Simulation summary

α-aluminium oxide, hafnium-zirconium pair (Hf_Al–Zr_Al) by r²SCAN -> (+1/+2) double donor level above the valence band 4.27 eV, (0/+1) donor level above the valence band 5.05 eV, (−1/0) acceptor level above the valence band 5.98 eV, (−2/−1) double acceptor level above the valence band 7.04 eV
H-type La2Si2O7 in P-1, neutral O vacancy, site 2i at 0.3 0.9 0.98, O-rich by r²SCAN -> E_f (unrelaxed) 6.62 eV, change in total magnetic moment 0.0 Bohr magnetons
elemental silicon, platinum-sodium pair (Pt_Si–Na_i) by HSE -> binding energy E_b for Pt_Si^{+1} + Na_i^{+1} -> (Pt_Si-Na_i)^{+2} (positive if bound) -0.11 eV, binding energy E_b for Pt_Si^{0} + Na_i^{+1} -> (Pt_Si-Na_i)^{+1} (positive if bound) 0.23 eV, binding energy E_b for Pt_Si^{-1} + Na_i^{+1} -> (Pt_Si-Na_i)^{0} (positive if bound) 0.55 eV, binding energy E_b for Pt_Si^{-1} + Na_i^{+1} + e⁻ -> (Pt_Si-Na_i)^{-1} (positive if bound) 0.84 eV
antiperovskite manganese nickel nitride(100) surface, outermost layer Mn2N, subsurface MnNi by r²SCAN -> work function φ 3.80 eV
Mg5CuO6(021) surface in C2/m, no. 12, outermost layer a half-occupied layer of O, subsurface a half-occupied layer of Cu, a half-occupied layer of O and Mg, from the bulk band edges by r²SCAN -> electron affinity 3.92 eV
MgCdZn2Te4 in I-42m, Te vacancy by r2SCAN+rVV10 with HSE06 band edges -> (0/+2) transition level above the valence band 0.86 eV, (0/+2) transition level below the conduction band 1.38 eV, (−2/0) transition level above the valence band 1.84 eV, (−2/0) transition level below the conduction band 0.40 eV
Ga3Pd2Ba2(100) surface in C2/m, no. 12, outermost layer Ga, subsurface Ba by r²SCAN -> Ga surface-atom displacement along the outward normal, referenced to the slab center -0.14 angstrom
delafossite copper indium oxide in R-3m, no. 166, hydrogen interstitial, in the growth that favours it most by r2SCAN with HSE06 band edges (remark: further charges may be stable) -> defect formation energy at the valence band maximum (q = +1) 0.52 eV, defect formation energy at the valence band maximum (q = -1) 4.15 eV
Nb3AgO8(110) surface in Ibam, no. 72, outermost layer 3 O, subsurface Ag2Nb2, from the bulk band edges by r²SCAN -> electron affinity 4.14 eV
α-aluminum trifluoride, neutral vacant fluorine site, F-rich by r²SCAN -> formation energy 7.28 eV
bismuth oxyselenide in C2/c, no. 15, fluorine dopant on a selenium site, in the growth that favours it most by r2SCAN+rVV10 with HSE06 band edges -> defect formation energy at the valence band maximum (q = +1) -0.83 eV, defect formation energy at the valence band maximum (q = 0) 0.77 eV
Pr4N2Te3(001) surface in Pnma, no. 62, outermost layer Te, subsurface Pr by r2SCAN+rVV10 -> surface formation energy 0.75 J/m²
CaPdP2O7 in Imma, Cl on O's site, site 16j at 0.22 0.14 0.44 by r2SCAN with HSE06 band edges -> unpaired-spin count for q = +1 0.00, unpaired-spin count for q = 0 1
diantimony pentoxide(100) surface in C2/c, no. 15, outermost layer O, subsurface Sb by r²SCAN -> filled surface-state level above E_v 0.57 eV, mean tensile surface stress (τ_11 + τ_22)/2 1.8 N/m
Hf0.952W0.048Se2 in P-3m1, no. 164, randomly mixed alloy by r2SCAN+rVV10 -> average Hf–Se nearest-neighbor distance 2.67 angstrom, average W–Se nearest-neighbor distance 2.60 angstrom
TaAg3S4 in P-43m, no. 215, nitrogen dopant on a sulfur site, in the growth that favours it most by r2SCAN+rVV10 with HSE06 band edges (remark: further charges may be stable) -> defect formation energy at the valence band maximum (q = +1) 3.50 eV, defect formation energy at the valence band maximum (q = -1) 4.23 eV
BaMn2O3 in Immm, (011) surface, ending in half a plane of Ba over O, from the bulk band edges by HSE -> electron affinity 0.14 eV
InCe3 in Pm-3m, no. 221, neutral vacant cerium site, Ce-rich by r²SCAN -> formation energy 1.49 eV
Zn2GeSiP4 in I-4, Fe on Zn's site, site 2c at 0 0.5 0.25 by r2SCAN with HSE06 band edges -> PL FWHM (300 K, hole capture, initial charge -1) 0.22 eV
RhScGe(100) surface in Pnma, no. 62, outermost layer Sc, subsurface Rh by r²SCAN -> surface formation energy 1.86 J/m²
Ag6CoF12 in R-3 by r²SCAN -> volume per atom 13.9 Å3/atom
α-elemental tin in Fd-3m, no. 227, dilute Cu impurity by r²SCAN (remark: it replaces Sn) -> heat of solution with respect to the pure elemental solute 1.26 eV, solution energy at the solubility limit 1.26 eV, solute-induced volume change -23.5 Å³ per solute atom
B-niobia, vacant niobium site by HSE (remark: further charges may be stable) -> (+2/+3) triple donor level above the valence band 0.90 eV, (+2/+3) triple donor level below the conduction band 3.20 eV, (0/+2) transition level above the valence band 1.51 eV, (0/+2) transition level below the conduction band 2.59 eV, (−1/0) acceptor level above the valence band 1.68 eV, (−1/0) acceptor level below the conduction band 2.42 eV
manganese(II) chromate(112) surface in Cmcm, no. 63, outermost layer O, subsurface O by r2SCAN+U -> surface formation energy 0.52 J/m²